Computed values

compound	symmetry	case	theory	remark	result
Cs$_2$NiF$_5$ (cesium nickel fluoride)	P4/mmm, No. 123	uniaxial [001] strain of -3.6%, laterally clamped	sX-LDA	-	computed E$_{gap}$ 3.43 eV
BaTiS$_3$ (barium titanium sulfide)	R$\bar{3}$c, No. 167	-	MS1	doubtful	hole effective mass m$_h$* harmonically averaged over directions 1.203 m_e